Within HSE06 hybrid DFT, the oxygen vacancy (V_O) after addition of H and F, in the interfacial region of amorphous SiO2 on amorphous InGaZnO4 (model 2) (0.5 angstroms inside the InGaZnO4 (amorphous) from interface 2) (remark: one site in one model; the defect moves or rebonds away from this site; a lower structure may be missing; not checked against measurements) is found to have a passivation reaction energy (negative if exothermic) exchanging atoms with H2 molecules and F2 molecules, Fermi level at mid-gap of amorphous InGaZnO4 of -4.35 eV and a passivation reaction energy (negative if exothermic) from HF (Fermi level at mid-gap of amorphous InGaZnO4) of -1.45 eV.